Calculated properties

Compound & Space group & Method & Result \\
\hline
hexagonal LuIrSn & P-62m, hexagonal & r2SCAN+rVV10 & width of the hyperbolic range of photon energy 0.00 eV; chroma C* 9; lightness L* 69; redness a* 0.00; yellowness b* -9; least plasma energy over polarisations 3.02 eV \\
rhombohedral zinc indium sulfide & R3m, rhombohedral & r2SCAN & electron effective mass 0.19 electron masses \\
B2 rubidium hydride & - & r2SCAN+rVV10 & electron effective mass 0.41 electron masses \\
rhombohedral LiCuH2 & R-3m, rhombohedral & r2SCAN & computed least direct gap 0.27 eV \\
tetragonal MgAl2GeAs4 & I-4, tetragonal & r2SCAN+rVV10 & density 3.98 g/cm³; energy above competing phases 34 meV/atom; cohesive energy 3.65 eV/atom \\
Sc7IrCl12 & R-3 & HSE06 & computed least direct gap 0.36 eV \\
rhombohedral CaPb3I8 & R-3m, rhombohedral & HSE06 & computed band gap 3.0 eV \\
hexagonal TiCoGa & P-62m, hexagonal & r2SCAN & formation energy -0.5 eV per atom \\
PbThO3 & P4/mmm & r2SCAN & largest atomic moment 0.79 μB; magnetisation 0.14 T; size of the spin polarisation at Fermi level 62 % \\
monoclinic ZnH(BF4) & C2/c, monoclinic & HSE06+D3 & magnetic moment 0.0 μB per atom \\
monoclinic Na5Ir2(HF2)F10 & C2, monoclinic & PBEsol & magnetic moment 0.0 μB per atom \\
hexagonal Zr4Cu3 & P6/mmm, hexagonal & anisotropic Eliashberg theory in PBEsol & superconducting temperature by anisotropic Eliashberg theory 16.7 K \\
trigonal Sb2PoTe2 & P-3m1, trigonal & rev-vdW-DF2 & magnetic moment 0.0 μB per atom \\
triclinic Cs2Ni(NO3)4 & P-1, triclinic & r2SCAN+U & computed band gap 3.5 eV \\
monoclinic NbWO2Cl4 & Cm, monoclinic & r2SCAN+rVV10 & spin polarisation of the current, negative for the minority spin 0.0 %; root-mean-square Fermi velocity 5.56 10⁵ m/s; lowest plasma frequency of any direction 0.08 eV; resistivity times mean free path 39.2 10⁻¹⁶ Ω m²; resistivity times mean free path, along the best axis 13.4 10⁻¹⁶ Ω m²; highest plasma frequency 4.62 eV \\
Zr3CuAl5 & P-3m1 & r2SCAN & volume 17 Å³ per atom \\
monoclinic NbP3O10 & P2_1, monoclinic & r2SCAN & magnetic moment 0.0 μB per atom \\
orthorhombic ZnICl & I2_12_12_1, orthorhombic & r2SCAN & electronic permittivity by r2SCAN 3.32 \\
tetragonal KGaTe2 & I-42d, tetragonal & crystal optics for second-harmonic generation (r2SCAN+rVV10's bands, shifted to HSE06's gap) & shortest phase-matched harmonic 845 nm; birefringence at 1550 nm 0.098 \\
tetragonal AcRhSi & P4/nmm, tetragonal & r2SCAN & density 7.94 g/cm³; energy above competing phases 94 meV/atom; cohesive energy 5.47 eV/atom; states at Fermi level 0.29 per eV per atom \\
tetragonal Li2Ti3Ag4Cd & P4/mmm, tetragonal & anisotropic Eliashberg theory in r2SCAN & superconducting temperature by anisotropic Eliashberg theory in r2SCAN 1.2 K \\
hexagonal HfIr2 & P6_3/mmc, hexagonal & PBE & density 18.50 g/cm³; energy above competing phases 153 meV/atom; cohesive energy 7.70 eV/atom; states at Fermi level 1.38 per eV per atom \\
cubic LiPdAs & F-43m, cubic & a learned potential, on a structure that the potential relaxed and DFT didn't & volume by a learned potential, on a structure that it relaxed and DFT didn't 16.25 Å³ per atom; formation energy by a learned potential, on a structure that it relaxed and DFT didn't -0.458 eV per atom; energy above rivals by a learned potential, on a structure that it relaxed and DFT didn't 171 meV per atom \\
tetragonal SbB4As3O16 & I-4, tetragonal & r2SCAN+rVV10 & density 3.86 g/cm³; energy above competing phases 52 meV/atom; cohesive energy 5.29 eV/atom \\